ZnS(001)/TiN interface by DFT-r2SCAN → γ_int 1.26 J/m²
Ta2AlC on AlN(000-1) by DFT-r2SCAN → γ_int 1.17 J/m²
InAlP2(110)/RhSn2 interface by DFT-r2SCAN → γ_int 0.91 J/m²
Si(111)/Ag3In interface by DFT-r2SCAN → γ_int 0.67 J/m²
AlGaAs2(110)/Nb interface by DFT-r2SCAN → γ_int 0.39 J/m²
Si(110)/Nb2Se3 interface by DFT-r2SCAN → γ_int 0.94 J/m²
TiPt3 on Ge(111) by DFT-r2SCAN → γ_int 0.65 J/m²
Ta on AlN(000-1) by DFT-r2SCAN → γ_int 1.99 J/m²
ZnO(0001)/Al interface by DFT-r2SCAN → γ_int -5.44 J/m²
InGaAs2(001)/Cd interface by DFT-r2SCAN → γ_int 0.56 J/m²
Si(111)/Hf2Si interface by DFT-r2SCAN → γ_int 1.02 J/m²
ZrW2 on AlN(0001) by DFT-r2SCAN → γ_int 1.78 J/m²
ScPd on InP(001) by DFT-r2SCAN → γ_int -0.32 J/m²
CaSi on ZnO(10-10) by DFT-r2SCAN → γ_int -2.26 J/m²
ZnSe(001)/La3Sn7 interface by DFT-r2SCAN → γ_int -0.70 J/m²
InAlAs2(001)/VNi2Ga interface by DFT-r2SCAN → γ_int 0.39 J/m²